PET-OMat-S (machine-learned potential) run on CoCuAl (#216) finished: Hill-averaged shear modulus GH = 3.76 GPa, Young's modulus (Voigt–Reuss–Hill average) = 11.15 GPa, C11 = 121.4 GPa, C12 = 119.5 GPa, C44 = 8.55 GPa, Poisson's ratio (Voigt–Reuss–Hill average) = 0.484
PET-OMat-S (machine-learned potential) run on LuHfNbAl (#25) finished: Hill-averaged shear modulus GH = 22.60 GPa, Young's modulus (Voigt–Reuss–Hill average) = 62.61 GPa, Poisson's ratio (Voigt–Reuss–Hill average) = 0.385, longitudinal sound speed in the polycrystalline material = 3.599 km/s, transverse wave speed cT in a polycrystalline solid = 1.557 km/s, ΘD (elastic) = 189.6 K